DFT results

9R perovskite barium metasilicate, (0001) plane strained biaxially by +1.5% | LDA | calculated band gap: 3.16 eV